DFT results

We ran DFT (r2SCAN) on the ZrNb3C4 (01-18) surface (R-3m) and found that its workfunction is 3.48 eV.